First-principles data

A (1 1 1)-oriented surface of RuIr3 (space group #221) (thickness t = 4.4 Å) was studied in r²SCAN+SOC, where its specific surface energy equals 2.5 J/m².
ZrVTe4 (space group P2/m) was studied in rVV10, where its spin polarisation near the Fermi level equals 63.59 %, its modulus of rigidity (Hill average) equals 17.45 GPa, its aggregate Young's modulus Y (VRH) equals 44.61 GPa, its highest spin magnetic moment among all atomic sites equals 1.550 Bohr magnetons and its νH equals 0.278.
A neutral Zr vacancy (site 1 of 2) in HfZr2TaSe8 (space group P2/m) (24-atom cell, from the pure elements) was studied in rev-vdW-DF2 (remark: doubtful: two programs disagree under rev-vdW-DF2), where its formation enthalpy equals 6.6 eV.
Within r²SCAN+D3(BJ), Y6C3BrCl5 (space group Cm) (remark: doubtful) is found to have a hole eff. mass (directional harmonic avg.) of 1.255 m₀.
A (1 0 0)-oriented surface of Nb2Si (space group #140) (thickness t = 12.3 Å) was studied in HSE (remark: doubtful: it includes the strain energy of another functional's geometry), where its specific surface energy equals 3.2 J/m².
Within rev-vdW-DF2, La2Sc (space group #155) is found to have a density of states within about 0.4 eV of the Fermi energy of 1.544 states/eV per atom.
A (1 1 0)-oriented surface of LaScGa2 (space group #225) (thickness t = 12.5 Å) was studied in GGA-PBEsol, where its workfunction equals 3.5 eV.
A (11-20)-oriented surface of Sc4IrCu2In (space group #166) (thickness t = 9.3 Å) was studied in HSE, where its calculated Eg equals 0.0 eV.